Computed values

formula & space group & theory & result \\
\hline
rhombohedral SrPoO3 & No. 148 & r²SCAN & energy of formation -2.0 eV per atom \\
LiGaTe2 & Pna21 & r²SCAN & density 4.57 g/cm³; energy above competing phases -26 meV/atom; cohesive energy 2.98 eV/atom \\
rhombohedral NiCo3Ge6Te6 & No. 148 & r²SCAN & volume 21 Å³ per atom \\
Zn2GaTaN4 & Pmn21 & r²SCAN & net moment 0.0 μB per atom \\